DFT results

| crystal | symmetry | method | result |
|---|---|---|---|
| SnMgSc6 | P4/mmm, No. 123 | r2SCAN | nearest neighbours (Sc–Sc) 3.19 Å; nearest neighbours (Sc–Sn) 3.19 Å; nearest neighbours (Sc–Mg) 3.20 Å |
| VMgCs2F6 | Fm-3m, No. 225 | r2SCAN+U | nearest neighbours (Mg–F) 2.07 Å; nearest neighbours (V–F) 2.16 Å; nearest neighbours (Cs–F) 2.99 Å |
| Cu4ZnFeGe2S8 | Amm2 | r2SCAN | nearest neighbours (Ge–S) 2.26 Å; nearest neighbours (Cu–S) 2.28 Å; nearest neighbours (Fe–S) 2.32 Å; nearest neighbours (Zn–S) 2.35 Å |
| BaZn2Se2O6Cl2 | R-3m, No. 166 | r2SCAN | nearest neighbours (Se–O) 1.71 Å; nearest neighbours (Zn–O) 1.97 Å; nearest neighbours (Zn–Cl) 2.25 Å; nearest neighbours (Ba–O) 3.12 Å |